{"formula": "BaNi2Ge2", "sg": "I4/mmm", "xc": "r2SCAN meta-GGA", "density [g cm⁻³]": 6.54, "signed distance to the hull of all other phases (positive above) [meV/atom]": 31, "cohesion energy [eV per atom]": 4.30, "total DOS at the Fermi energy [per eV per atom]": 0.52}
{"formula": "Zr2TiC3 (11-22) surface", "sg": "P-3m1", "xc": "learned potential, on a structure that it relaxed and DFT didn't", "MLIP adsorption energy of CO at the MLIP-relaxed geometry, without DFT relaxation [eV]": -3.05}
{"formula": "Bi2SiO5 (bismuth metasilicate)", "sg": "Cmcm", "xc": "r2SCAN meta-GGA", "density [g cm⁻³]": 7.93, "cohesion energy [eV per atom]": 4.91}
{"formula": "CaCuSF", "sg": "P4/nmm", "xc": "r2SCAN meta-GGA", "average volume per atom [Å³ per atom]": 15.0}
{"formula": "Sc2Co5GaB2", "sg": "P4/mbm", "case": "(100) surface", "xc": "r2SCAN meta-GGA", "specific surface energy [J/m^2]": 2.64}
{"formula": "Cr2Co21B6", "sg": "Fm-3m", "xc": "r2SCAN meta-GGA", "shear modulus [GPa]": 95, "elastic modulus (E) [GPa]": 248}
{"formula": "Cu2HgSnTe2S2", "sg": "C2", "xc": "HSE06+D3", "calculated band gap [eV]": 0.74}
{"formula": "Sb14Te13S8", "sg": "R-3", "case": "start: r²SCAN", "xc": "G₀W₀@r2SCAN", "minimum direct G0W0 band gap (r2SCAN starting point) [eV]": 0.49, "difference between the direct and fundamental band gaps (G0W0 from r2SCAN) [eV]": 0.00}